Ru₂LaGeP (#107), (1 0 0) surface, d_slab = 4.1 Å | DFT-LDA (remark: doubtful: it includes the strain energy of another functional's geometry) | specific surface energy 1.96 J/m^2
Mo₂HfN₃ (#182), (101̄0) surface, d_slab = 13.0 Å | r²SCAN (remark: doubtful: the differences between the cells may be largely numerical noise or rounding) | work function 3.39 eV
TiCrN (P4/nmm), (100) surface, 5.9 Å film | GGA-PBEsol | magnetic moment per atom 0.27 μ_B/atom
Sc4SiS3 (I4/mmm) | r²SCAN | density of states within about 0.4 eV of the Fermi energy 0.364 states/eV per atom
CrHf₂B₆ (#191), (101̄0) surface, d_slab = 4.6 Å | r²SCAN | density of states within about 0.2 eV of the Fermi energy 0.399 states/eV per atom | spin polarization near the Fermi level 12.33 % | highest spin magnetic moment among all atomic sites 1.990 Bohr magnetons
Sc₂Sr₂O₅ (#12), neutral O self-interstitial (Oᵢ), 36 atoms per supercell, pure elements as reference | SevenNet-0 (machine-learned potential) | formation energy E_f -0.04 eV
Cu₂SiS₃ (#43), (0 1 0) surface, d_slab = 5.5 Å | SevenNet-l3i5 (machine-learned potential) | specific surface energy 0.28 J/m^2
HfTeSe₄ (#12), two-dimensional (2D) nanosheet, 2 monolayers | rVV10 | cleavage energy Ecl 0.40 J/m^2
Cu₂Au₅ (#15), (0 0 1) surface, d_slab = 3.6 Å | r²SCAN | nearest-neighbor distance averaged over all atoms 2.592 Å | extent of the slab's atomic coordinates along the surface normal 2.845 Å | minimum nearest-neighbour distance 2.504 Å
Sn₂Ge₄SeTe₅ (#1), neutral Te vacancy defect (VTe) (site 3 of 5), 24-site supercell | DFT-LDA | theoretical ε(lowest unoccupied) − ε(highest occupied) 0.000 eV
BaMo2F8 (Immm), (010) surface, 12.5 Å film | WC (remark: not the ground state) | theoretical electronic band gap 0.91 eV
BaCaCuO3 (P-1), K substituting for Ba, 1 in 6 | r²SCAN | density of states within about 0.4 eV of the Fermi energy 0.103 states/eV per atom
Al₃Pd₃PtGe (#146), Pd-site In (InPd), 1 out of 12 | mBEEF (remark: doubtful: it includes the strain energy of another functional's geometry) | ΔE_sub 3.53 eV
Ba6ScPbO2 (Fm-3m) | HSE (remark: doubtful: it includes the strain energy of another functional's geometry) | ΔEf -1.04 eV per atom
SnZr₂La (#63), (0 0 1) surface, d_slab = 8.8 Å | HSE | work function 3.29 eV
Au5Ag4Zn4 (I4/m), (110) surface, 21.3 Å film | GGA-PBEsol | specific surface energy 1.15 J/m^2